Calculated properties

HSE06+BSE gives Rb3TeO3F3 [R3, rhombohedral] (constrained to the Cs3TeO3F3 lattice) an electron–hole binding energy of the lowest direct excitonic state of 2.860 eV and an EX (lowest bright state) of 2.382 eV. HSE06+BSE gives Zn2TiO4 (dizinc titanate) [Fd-3m, cubic] an electron–hole binding energy of the lowest direct excitonic state of 0.869 eV, an EX (lowest bright state) of 4.592 eV and an index of refraction at 589 nm (excitons included) of 2.128. Measurements on Zn2TiO4 (Fd-3m) find a refractive index of 2.17 (at 589 nm).